Calculated properties

r2SCAN meta-GGA gives the Lu–Lu complex (Lu_{Hf}–Lu_{Hf}) in monoclinic HfO2 (net spin 0 μB at charge 0 and 1 μB at charge -1, in a metastable form at charge -1) (remark: one charge is never the lowest (negative U); this method missed its lab check) a transition level above valence band (0/-1) of 0.43 eV and a transition level below conduction band (0/-1) of 4.16 eV.

r2SCAN meta-GGA gives Re in P63/mmc, #194 (in tension along [0001], other stresses relaxed) (remark: in r2SCAN the structure is unstable, or nearly so, even before it's strained) a true tensile stress (at 1% tensile strain) of 5.89 GPa, a true tensile stress (at 2.5% tensile strain) of 14.5 GPa, a true tensile stress (at 5% tensile strain) of 27.2 GPa, a true tensile stress (at 7.5% tensile strain) of 37.5 GPa, a true tensile stress (at 10% tensile strain) of 45.4 GPa and a true tensile stress (at 12.5% tensile strain) of 49.9 GPa.

PBEsol on HSE06 geometries gives a Re-for-Si substitution in low quartz (SiO2) (charge +1, spin 1, about C2 symmetry, nucleus: Si with 4 O at 1.59 to 1.66 Å, 3.24 Å from the atom with the most spin, mean of 2 alike) a net spin on the atom (in its Voronoi cell) of 0.010 electrons.

RPBE//rev-vdW-DF2 gives the Rh(100) surface reaction between an adsorbed hfac ligand and H2O* that produces H(hfac)* and OH* (Hhfac: hexafluoroacetylacetone (enol), hfac: hexafluoroacetylacetonate) (remark: a lower minimum lies just before the saddle) an activation barrier from the separately adsorbed reactants of 0.22 eV.

r2SCAN on HSE06 geometries predicts that the Hf–O complex (Hf_{Ga}–O_{i}) in monoclinic Ga2O3 (charge 0, spin 1/2, on the Ga site with 6 O at a mean 2.00 Å, about C1 symmetry, nucleus: Hf with 7 O at 2.04 to 2.22 Å, part of the defect, 2.08 Å from the atom with the most spin) (remark: this charge is never the stable one; the isotropic part lacks core polarization) has an isotropic ¹⁷⁷Hf hyperfine coupling a of -26.4 MHz and an axial ¹⁷⁷Hf hyperfine coupling b (A∥ = a + 2b) of -0.71 MHz.

r2SCAN meta-GGA gives an In atom (bonded to 5 O; 2.99 Å from the defect) at an O vacancy with two H 3.5 and 4.1 Å away (charge 0; as two H on metals; the missing O was bonded to 1 In and 2 Ga; the metals nearest to the vacant site are Ga at 2.0 Å, In at 2.0 Å, Ga at 2.3 Å, In at 3.0 Å and In at 3.5 Å) in amorphous In-Ga-O with In:Ga = 1:2 (remark: such values missed their lab check, which had only other elements; a learned potential made the glass) a quadrupole coupling C_Q of ¹¹⁵In of 277 MHz and a field-gradient asymmetry η of 0.51.

optB88-vdW//rev-vdW-DF2 gives HfI on the mixed hafnium/nitrogen-terminated HfN (100) surface (remark: the same calculation in rev-vdW-DF2 missed its lab check) a formation energy (against Hf(s), HI(g) and H2(g)) of -1.02 eV.

LAK on r2SCAN geometries predicts that an O atom (bonded to 2 In and 1 Ga; 3.19 Å from the defect) at an O vacancy with one H 2.6 Å away (charge -1; as H on metal; the missing O was bonded to 2 In and 1 Ga; the metals nearest to the vacant site are In at 1.4 Å, In at 1.9 Å, Ga at 2.2 Å, In at 3.4 Å and In at 3.4 Å) in amorphous In-Ga-O with In:Ga = 2:1 (remark: such values missed their lab check; a learned potential made the glass; metals trap two of the electrons, and in HSE06 such forms are almost never as stable as charge +1) has a quadrupole coupling C_Q of ¹⁷O of 3.64 MHz.

a mean-field microkinetic model on RPBE//rev-vdW-DF2 (worse than guessing on published processes) predicts that thermal ALD of Mo on Mo(111) from Mo(CH2CHCH2)Cp(CO)2, then O2, then H2 (doses: 10 Pa for 2 s then 100 Pa for 10 s then 100 Pa for 10 s, with 5 s purges) (remark: this model missed its lab check; the precursor already loosens a ligand as it lands; the model has no sink for the precursor's carbon, so any that stays limits growth; saturation is unsure, as dense layers rebuild the surface; self-limited growth; the outcome rests on a by-product's vapour pressure, which is very unsure) has a net Mo growth per cycle (300 °C) of 2.6 atoms/nm².

HISS + transition-state theory with a kT/h prefactor predicts that an N dangling bond (backed by two Si and one Ga) near the interface of Si3N4 on the polar faces of Al0.25Ga0.75N (1.4 Å into the amorphous Si3N4 from interface 1, the metal face, (0001), of Al0.25Ga0.75N against Si3N4, total charge 0, reaction: N-H → bare N + H on a nearby anion) (remark: one path at one site in one model; a route with other bond changes is lower; not checked against measurements) has a log10 of the zero-point-corrected forward rate per second (at 125 °C) of -4.1, a log10 of the zero-point-corrected forward rate per second (at 400 °C) of 3.1, a log10 of the zero-point-corrected reverse rate per second (at 125 °C) of 8.5 and a log10 of the zero-point-corrected reverse rate per second (at 400 °C) of 10.6.

RPBE gives S substituting for Ir at the coincidence interface of IrAl(110) with Ta-terminated WC-type TaN(0001) (one solute atom per 1.14 nm², matched at 9:16 surface cells, rotated by 5.9°, TaN strained by -0.4% and -4.2%) (remark: the same calculation in r2SCAN missed its lab check; an idealized interface, with no sites tried inside the TaN; the conductor would break within itself first) a Rice-Wang change in the work of separation per solute atom (negative if embrittling) (solute on the IrAl fracture surface) of -1.51 eV.

r2SCAN+rVV10 gives the reaction Si-H* + Zr(NMe2)4 → Si-NMe2* + ZrH(NMe2)3 (ligand's swap with surface hydrogen) on H-terminated Si(100)-(2×1) with one H per dimer atom (1.18 nm² cell) a zero-point correction to the activation barrier (from the adsorbed state) of 0.00 eV, a zero-point correction to the transition-state energy (relative to the separated reactants) of 0.01 eV, a zero-point correction to the adsorption energy before reaction of 0.00 eV and a zero-point correction to the reaction energy (from the separated reactants to the separated products) of -0.03 eV.

HSE06 hybrid DFT predicts that Pt diffusing interstitially in hafnon (HfSiO4) (path: the lowest for long-range travel along one line, charge +2) (remark: not checked against measurements) has a migration barrier of 1.13 eV, a migration volume (positive if pressure raises the barrier) of 0.4 Å³, a slope of the migration barrier with tensile biaxial strain in the (001) plane of -40 meV/% and a slope of the migration barrier with tensile strain under uniaxial stress along [100] of -19 meV/%.

r2SCAN ΔSCF on HSE06 geometries predicts that an O atom (bonded to 1 Ga at 1.81 Å, 1 In at 2.06 Å and 1 Zn at 2.08 Å; 4.4 Å from the defect's centre; 4.9 Å into the amorphous InGaZnO4 from the interface) at a Ga vacancy with added 2 H (charge +1; 2.0 Å into the amorphous InGaZnO4 from the interface) in a stack of a-Al2O3/a-InGaZnO4 stack (remark: atoms' shifts narrowly missed their lab check; one small model of the interface; includes a wider rearrangement of the stack) has a core-level O 1s binding-energy shift (relative to the mean line inside the amorphous InGaZnO4 without the defect) of -0.24 eV.

PBEsol on HSE06 geometries predicts that an interstitial H atom in cubic InP in F-43m, #216 (charge 0, spin 1/2, about C3v symmetry, nucleus: In with 4 P at 2.54 to 2.57 Å and 1 H at 2.77 Å, 4.22 Å from the atom with the most spin, mean of 3 alike) (remark: this charge is never the stable one; the isotropic part lacks core polarization) has an isotropic ¹¹⁵In hyperfine coupling a of 198 MHz and an axial ¹¹⁵In hyperfine coupling b (A∥ = a + 2b) of 4.56 MHz.

r2SCAN with half a core hole predicts that an O atom (neighbours Ga at 1.84 Å (which has 4 O), In at 2.09 Å (4 O), In at 2.14 Å (5 O); 2.75 Å from the defect) at an O vacancy (charge +2; the missing O was bonded to 2 In and 1 Ga; nearest metals In at 2.1 Å, In at 2.3 Å, Ga at 2.7 Å, Ga at 3.3 Å and Ga at 3.9 Å) in amorphous InGaZnO4 with a low mass density of 4.75 g cm⁻³ (1 eV broadening, energy scale calibrated to ZnO's measured peak) (remark: such values missed their lab check; a learned potential made the glass) has an onset of the O K-edge absorption (where the cross-section reaches 0.25 Mb) of 531.44 eV, a centroid of the O K-edge absorption (over 528 to 548 eV) of 538.67 eV, a peak energy of the O K-edge absorption (1st of 3 peaks) of 533.5 eV, a peak energy of the O K-edge absorption (2nd of 3 peaks) of 537.5 eV and a peak energy of the O K-edge absorption (3rd of 3 peaks) of 547.1 eV.

r2SCAN with semicore states predicts that an O atom (bonded to 1 In and 3 Zn at 1.92 to 2.14 Å) in amorphous In-Zn oxide (In:Zn = 1:1) (defect-free, quenched sample 7) (remark: such values missed their lab check; a learned potential made the glass) has a quadrupole coupling C_Q of ¹⁷O of 2.26 MHz.

r2SCAN meta-GGA predicts that Cu diffusion along the (11-22)[1-100] symmetric tilt grain boundary in hcp Ru (remark: this method missed its lab check) has a segregation energy from its most stable site in bulk Ru (negative if bound) of -0.25 eV.

a mean-field microkinetic model on RPBE//rev-vdW-DF2 (worse than guessing on published processes) predicts that thermal ALD of MoSi2 on Si-terminated hexagonal MoSi2(10-11) from MoBr4, then SiH4, then H2 (doses: 10 Pa for 2 s then 100 Pa for 10 s then 100 Pa for 10 s, with 5 s purges) (remark: this model missed its lab check; growth from the precursor alone may be false; some by-products' volatility is assumed; saturation is unsure, as dense layers rebuild the surface; no growth of MoSi2; that may be false, as this functional puts deposition too far uphill) has a net Mo growth per cycle (100 °C) of 0.00 atoms/nm² and a net Si growth per cycle (100 °C) of 0.00 atoms/nm².

ωB97X-D3(BJ) gives the oxidative addition reaction PtCl2(CO)2 + SiHCl3 → PtH(SiCl3)Cl2(CO)2 in the gas phase a Hirshfeld charge on the Pt in the product of 0.36 e.

optB88-vdW//rev-vdW-DF2 predicts that the reaction N2H4* + I* → NH2NH* + HI* on Mo/N-terminated β-Mo2N(001) (remark: not checked against measurements) has a reaction energy (each species adsorbed separately) of 1.67 eV.

RPBE predicts that diffusion of the pair of substitutional Ag and a vacancy on Al sites along the Σ3 (112)[1-10] symmetric tilt grain boundary in L12 Al3Sc (remark: not checked against measurements) has a migration barrier (along [1-10]) of 0.98 eV, a migration barrier (along [11-1]) of 0.93 eV, a migration barrier in the easiest direction minus the bulk's of -0.03 eV and a migration barrier in the easiest direction minus the bulk's, plus the segregation energy of -0.17 eV.

PBE0-D3(BJ)//ωB97X-D3(BJ) predicts that the gas-phase dissociative electron attachment e⁻ + LaH(OiPr)2 → La(OiPr)2⁻ + H (remark: not checked against measurements) has a thermochemical threshold energy at 0 K of 2.06 eV.

PBEsol on r2SCAN geometries gives an interstitial Os atom in NiSi2 in Fm-3m, #225 (remark: not checked against measurements; it pushes an atom of Ni off its site) a solution energy (against bulk Os) of 0.61 eV.

r2SCAN+rVV10 predicts that polar orthorhombic (Pca21) Hf0.5Zr0.5O2 with Sn on 6.25% of the cation sites ((111) film at 0% biaxial strain, one quasi-random Hf15Zr15Sn2O64 cell, uniform polarization reversal with the polar and spacer layers swapping roles) (remark: this method missed its lab check; another path to the same state is lower; real films switch at far lower fields) has an intrinsic coercive field from the path's steepest slope (forward) of 13.0 MV/cm and an intrinsic coercive field from the path's steepest slope (backward) of 12.7 MV/cm.

HSE06 on r2SCAN geometries predicts that a Zn atom (bonded to 4 O; 2.52 Å from the defect) at an O vacancy holding two H (charge +2; as one H on metal and a hydroxyl; the missing O was bonded to 1 Ga and 3 Zn; nearest metals Ga at 1.7 Å, Zn at 2.3 Å, Zn at 2.8 Å, Zn at 3.0 Å and Zn at 3.4 Å) in amorphous Ga-Zn-O with Ga:Zn = 1:2 (remark: such values missed their lab check; a learned potential made the glass) has a quadrupole coupling C_Q of ⁶⁷Zn of -19.8 MHz.

optB86b-vdW on r2SCAN geometries gives a Sn-for-Si substitution in Pd2Si in P-62m, #189 (the lowest of the inequivalent sites) (remark: not checked against measurements) a solution energy (against bulk Sn and bulk Si) of 0.48 eV.

RPBE on r2SCAN geometries predicts that W diffusion via vacancies in Al in Fm-3m, #225 (on Al's site, paired with a vacancy of Al) (remark: not checked against measurements) has a migration barrier (in all three dimensions) of 2.38 eV, a top of the highest hop in which the guest moves (above the lowest guest-vacancy pair) of 2.38 eV and a solute-vacancy binding energy (positive if they attract) of 0.03 eV.

r2SCAN molecular dynamics gives the recoil ejection of Ga from the surface of GaN(0001) at an F coverage of 3/4 relative to the outermost Ga atoms (kick along the outward normal to the Ga atom, which has 3 Ga-N and 2 Ga-F bonds to the surface and lies 1.78 Å below the highest atom, 1.05 nm² cell at 0 K, one trajectory after a recoil of 15.05 eV) a rise of the Ga (at 8.36 fs) of 0.53 Å, a rise of the Ga (at 17.52 fs) of 1.07 Å, a rise of the Ga (at 26.14 fs) of 1.51 Å, a rise of the Ga (at 37.35 fs) of 2.05 Å, a rise of the Ga (at 49.13 fs) of 2.59 Å and a rise of the Ga (at 59.23 fs) of 3.03 Å.

r2SCAN+rVV10 gives a surface Co atom (bonded to 9 Co, and to Hf of the adsorbate; 0.2 Å below the adsorbate-free surface's top heavy atom) beside intact adsorbed HfI4 on clean Co(0001) surface (coverage 1.19 per nm²) a shortest bond length Co-Co of 2.30 Å, a longest bond length Co-Co of 2.47 Å and a bond length Co-Hf (to the adsorbate) of 2.31 Å.

HSE06 + one-dimensional multiphonon theory predicts that a vacant O site in theta-Al2O3 (on the O site with 3 Al neighbours at a mean 1.79 Å, net spin 1 μB at charge +1 and 0 μB at charge 0, in a metastable form at charge +1) (remark: one charge is never the lowest (negative U); such values missed their lab check badly, and real capture can be far faster) has a direct multiphonon capture cross-section at 300 K (hole capture at charge 0) of 2.7e-17 cm², a direct multiphonon capture cross-section at 150 K (hole capture at charge 0) of 2.1e-17 cm², a direct multiphonon capture cross-section at 450 K (hole capture at charge 0) of 4.6e-17 cm², a direct multiphonon capture coefficient at 300 K (hole capture at charge 0) of 1.2e-10 cm³/s and an activation energy of the capture cross-section near 300 K (hole capture at charge 0) of 0.02 eV.

r2SCAN meta-GGA predicts that an interstitial Co atom in RhSi in Pnma, #62 has a Bader charge of Co of -0.84 e, a magnetic moment of Co of 1.00 μB, a relaxation volume of 12.2 Å³, a shortest Co-Si distance of 2.11 Å and a shortest Co-Rh distance of 2.50 Å.